Computed values

[hybrid DFT (HSE06)] rutile SnO2 (P42/mnm), Cr on Sn's site, charge +2, spin 1, about C2v symmetry, nucleus: Sn with 6 O at 2.02 to 2.21 Å, 4.08 Å from the atom with the most spin, mean of 2 alike (remark: the isotropic part lacks core polarization): principal ¹¹⁹Sn hyperfine value (smallest in size) = 54.1 MHz, principal ¹¹⁹Sn hyperfine value (middle in size) = 56.9 MHz, principal ¹¹⁹Sn hyperfine value (largest in size) = 64.3 MHz